First-principles data

- TaMoFe4Al2 (P4/mmm): DFT-r2SCAN density 8.81 g/cm³, energy above competing phases 63 meV/atom, cohesive energy 5.12 eV/atom, states at Fermi level 0.51 per eV per atom
- Nb2CS (Pmmn), no spin: DFT-r2SCAN density 6.71 g/cm³, cohesive energy 6.71 eV/atom, states at Fermi level 0.354 per eV per atom
- Mg2NbN3 (P-3m1): DFT-r2SCAN density 4.69 g/cm³, energy above competing phases 219 meV/atom, cohesive energy 5.06 eV/atom, states at Fermi level 0.32 per eV per atom
- Pt3P4 (Cc): r2SCAN+rVV10 density 10.74 g/cm³, energy above competing phases 51 meV/atom, cohesive energy 5.31 eV/atom, states at Fermi level 0.10 per eV per atom
- SrCaFe3RuSi4 (P4/nmm): DFT-r2SCAN density 4.95 g/cm³, energy above competing phases 80 meV/atom, cohesive energy 4.68 eV/atom, states at Fermi level 0.38 per eV per atom
- CaFeO(AsO4) (P2_12_12_1): r2SCAN+U density 4.15 g/cm³, energy above competing phases 49 meV/atom
- ScTeI7 (P-1): r2SCAN+rVV10 density 4.87 g/cm³, energy above competing phases 24 meV/atom, cohesive energy 2.56 eV/atom
- FeIn2Te4 (Cm): r2SCAN+rVV10 density 5.63 g/cm³, energy above competing phases 56 meV/atom, cohesive energy 3.16 eV/atom